DFT results

[PET-MAD-S 1.6 (machine-learned potential)] ZnTaTiC (R3m): incompressibility = 146 GPa
[r2SCAN] VNa3O8 (I-42m): D_calc = 2.993 g/cm^3, nearest-neighbor distance averaged over all atoms = 1.716 angstrom, lattice parameter a = 6.040 angstrom, c lattice constant = 7.541 angstrom, mean separation ⟨d⟩ between sodium and its 4 closest neighbors = 2.350 angstrom